formula; case; functional; remark; ΔE_elec of reaction [eV]; ΔG_rxn (200 °C, each gas at 1 bar) [eV]; ΔG_rxn (300 °C, each gas at 1 bar) [eV]; ΔG_rxn (400 °C, each gas at 1 bar) [eV]
reaction Rh(CH2CHCH2)(CO)2(g) + 17/2 O3(g) → Rh(s) + 5 CO2(g) + 2 H2(g) + 17/2 O2(g) + 1/2 H2O(g); -; optB88-vdW//rev-vdW-DF2; this method missed its lab check, putting depositions too far uphill; -29.95; -34.04; -34.86; -35.67
the reaction 4 Al(CH3CH(CH2)CH3)3(g) + 1/2 [RhCl3]2(g) → RhAl(s) + 3 Al(CH3CH(CH2)CH3)2Cl(g) + 6 CH3C(CH2)CH3(g) + 3 H2(g); -; optB88-vdW//rev-vdW-DF2; this method missed its lab check, putting depositions too far uphill; -3.03; -9.21; -10.32; -11.42
the reaction Ni(CO)4(g) + Si2H6(g) → NiSi2(s) + 4 CO(g) + 3 H2(g); -; optB88-vdW//rev-vdW-DF2; this method missed its lab check, putting depositions too far uphill; 1.51; -1.64; -2.23; -2.82
MoOCl₄(g) + 1/2 CH₃CH(CH₃)OH(g) → Mo(s) + 3/2 CO(g) + 4 HCl(g); -; optB88-vdW//rev-vdW-DF2; this method missed its lab check, putting depositions too far uphill; 4.04; 0.89; 0.34; -0.22
reaction Ir(acac)(CO)2(g) + 10 H2O(g) → Ir(s) + 7 CO2(g) + 27/2 H2(g); acac: acetylacetonate; RPBE//rev-vdW-DF2; this method missed its lab check, putting depositions too far uphill; 3.76; -3.53; -4.54; -5.58
reaction Ru(acac)3(g) + 8 O3(g) → Ru(s) + 15 CO2(g) + 21/2 H2(g); acac: acetylacetonate; r2SCAN+rVV10//rev-vdW-DF2; this method missed its lab check, putting depositions too far uphill; -58.11; -69.84; -71.92; -74.02
reaction 2 Co(EtCp)2(g) + 9/2 [Al(N(CH3)2)3]2(g) + 49/2 H2(g) → Co2Al9(s) + 27 CH3NCH2(g) + 28 CH4(g); -; r2SCAN+rVV10//rev-vdW-DF2; this method missed its lab check, putting depositions too far uphill; 16.52; -4.54; -9.02; -13.39
the reaction 3/2 [RhCl3]2(g) + 17/2 SiH3N(CH3)2(g) → Rh3Si4(s) + 17/2 HN(CH3)2(g) + 9/2 SiCl2(g) + 17/2 H2(g); -; RPBE//rev-vdW-DF2; this method missed its lab check, putting depositions too far uphill; -9.46; -16.02; -17.38; -18.72
reaction Ru(MeCp)2(g) → Ru(s) + 17/2 C(s) + 7/2 CH4(g); -; optB88-vdW//rev-vdW-DF2; this method missed its lab check, putting depositions too far uphill; -4.69; -6.21; -6.49; -6.76
reaction 3/4 RhSi(s) + SiHCl3(g) → 1/4 Rh3Si4(s) + 3/4 SiCl4(g) + 1/2 H2(g); -; r2SCAN+rVV10//rev-vdW-DF2; not checked against measurements; -0.02; -0.09; -0.10; -0.11
reaction 27/2 NiSi2(s) + Ni(dmap)2(g) → 1/2 Si3N4(s) + 29/2 NiSi(s) + SiO2(s) + 10 SiC(s) + 12 H2(g); dmap: 1-dimethylamino-2-propoxide; rev-vdW-DF2; this method missed its lab check, putting depositions too far uphill; -12.47; -20.58; -21.72; -22.88
the reaction Ru(EtCp)2(g) + AlH3(N(CH3)3)(g) → RuAl(s) + 2 cyclo[C(CHCH3)CHCHCHCH](g) + N(CH3)3(g) + 5/2 H2(g); -; optB88-vdW//rev-vdW-DF2; this method missed its lab check, putting depositions too far uphill; 1.25; -1.57; -2.08; -2.60
reaction 5 Nb(CH3)3Cl2(g) + 3 SiCl4(g) + 37/2 H2(g) → Nb5Si3(s) + 15 CH4(g) + 22 HCl(g); -; r2SCAN+rVV10//rev-vdW-DF2; this method missed its lab check, putting depositions too far uphill; -2.27; -7.07; -8.33; -9.51
reaction 5 TaF5(g) + 37/8 Si2Cl6(g) + 111/8 H2(g) → Ta5Si3(s) + 25/4 SiF4(g) + 111/4 HCl(g); -; RPBE//rev-vdW-DF2; this method missed its lab check, putting depositions too far uphill; 11.06; 4.44; 3.06; 1.70
the reaction 3/4 Ni2Si(s) + SiH3Cl(g) → 3/2 NiSi(s) + 1/4 SiCl4(g) + 3/2 H2(g); -; r2SCAN+rVV10//rev-vdW-DF2; not checked against measurements; -0.42; -0.73; -0.79; -0.85
reaction NiCp2(g) + 1/2 Si2H6(g) → NiSi(s) + 2 CpH(g) + 1/2 H2(g); -; r2SCAN+rVV10//rev-vdW-DF2; this method missed its lab check, putting depositions too far uphill; -1.75; -2.22; -2.34; -2.45
reaction Ru(tmm)(CO)3(g) + 1/2 Si2H6(g) → RuSi(s) + 2 C2H4(g) + 3 CO(g) + 1/2 H2(g); tmm: trimethylenemethane; r2SCAN+rVV10//rev-vdW-DF2; this method missed its lab check, putting depositions too far uphill; 1.34; -1.54; -2.11; -2.68
the reaction Ti(CH3)2Cp2(g) + Si2H6(g) → TiSi2(s) + 2 CpH(g) + C2H4(g) + 3 H2(g); -; rev-vdW-DF2; this method missed its lab check, putting depositions too far uphill; 0.71; -1.90; -2.39; -2.88
reaction Co(acac)3(g) + 2 SiH2I2(g) → CoSi2(s) + 2 CH3CCH(g) + 3 CH2CO(g) + 3 CO(g) + 7/2 H2(g) + 4 HI(g); acac: acetylacetonate; rev-vdW-DF2; this method missed its lab check, putting depositions too far uphill; 14.42; 3.80; 1.92; 0.05
reaction Ir(CH2CHCH2)3(g) + 1/2 [Al(N(CH3)2)3]2(g) → IrAl(s) + 3 CH3CHCH2(g) + 3 HCN(g) + 3 CH4(g); -; optB88-vdW//rev-vdW-DF2; this method missed its lab check, putting depositions too far uphill; 1.49; -4.94; -6.15; -7.35
reaction Co(acac)3(g) + AlH(CH3)2(g) → CoAl(s) + 11/5 CH2CCHCCH(g) + 6 CO(g) + 48/5 H2(g); acac: acetylacetonate; RPBE//rev-vdW-DF2; this method missed its lab check, putting depositions too far uphill; 15.46; 2.21; -0.05; -2.31
reaction Cu(acac)2(g) + 4 AlH3(N(CH3)3)(g) → CuAl2(s) + 2 AlH2(acac)(g) + 4 N(CH3)3(g) + 4 H2(g); acac: acetylacetonate; optB88-vdW//rev-vdW-DF2; this method missed its lab check, putting depositions too far uphill; -3.34; -6.58; -7.19; -7.82
reaction MoH2Cp2(g) + Si2H6(g) → MoSi2(s) + CpH(g) + 5/2 C2H2(g) + 7/2 H2(g); -; optB88-vdW//rev-vdW-DF2; this method missed its lab check, putting depositions too far uphill; 3.76; 0.20; -0.48; -1.16
the reaction 3 MoH2Cp2(g) + SiH3CH3(g) → Mo3Si(s) + 31/5 CpH(g) + 12/5 H2(g); -; RPBE//rev-vdW-DF2; this method missed its lab check, putting depositions too far uphill; -0.62; -3.95; -4.65; -5.32
reaction Ti(N(CH3)2)2Cl2(g) + 1/2 [AlCl3]2(g) + 3/2 H2(g) → TiAl(s) + 2 CH3NCH2(g) + 5 HCl(g); -; optB88-vdW//rev-vdW-DF2; this method missed its lab check, putting depositions too far uphill; 9.45; 6.40; 5.84; 5.28
reaction TiBr4(g) + 3/2 SiH4(g) → TiSi(s) + 1/2 SiBr2(g) + 3/2 H2(g) + 3 HBr(g); -; r2SCAN+rVV10//rev-vdW-DF2; this method missed its lab check, putting depositions too far uphill; 3.36; 1.79; 1.49; 1.19
reaction 11 Al(CH3CH(CH2)CH3)3(g) + 2 Rh(C2H4)2Cp(g) → Rh2Al9(s) + 2 AlCp(g) + 33 CH3C(CH2)CH3(g) + 4 C2H4(g) + 33/2 H2(g); -; optB88-vdW//rev-vdW-DF2; this method missed its lab check, putting depositions too far uphill; 20.47; -14.40; -20.61; -26.84
reaction 1/2 [NiCl2]2(g) + 1/3 SiH3CH3(g) → Ni(s) + 1/3 SiCl3CH3(g) + HCl(g); -; rev-vdW-DF2; this method missed its lab check, putting depositions too far uphill; -1.76; -1.87; -1.89; -1.91
reaction 2 Rh(s) + SiH4(g) → Rh2Si(s) + 2 H2(g); -; rev-vdW-DF2; not checked against measurements; -2.31; -2.84; -2.94; -3.04
reaction Pt(CH3)3Cp(g) + 2 SiH3Cl(g) → PtSi(s) + CpH(g) + SiCl2(g) + 3/2 C2H4(g) + 4 H2(g); -; optB88-vdW//rev-vdW-DF2; this method missed its lab check, putting depositions too far uphill; 0.11; -2.92; -3.46; -4.00
reaction Sc(Me-amd)3(g) + 3 AlH3(N(CH3)3)(g) → Al3Sc(s) + 3 N(CH3)3(g) + 3 CH3CHNCH3(g) + 3 HCN(g) + 6 H2(g); Me-amd: N,N'-dimethylacetamidinate; r2SCAN+rVV10//rev-vdW-DF2; this method missed its lab check, putting depositions too far uphill; 9.01; 1.03; -0.44; -1.90
reaction Ta(N(CH3)2)5(g) + 3/2 [AlI3]2(g) + 2 H2(g) → Al3Ta(s) + 5 CH3NCH2(g) + 9 HI(g); -; RPBE//rev-vdW-DF2; this method missed its lab check, putting depositions too far uphill; 12.90; 4.85; 3.42; 2.00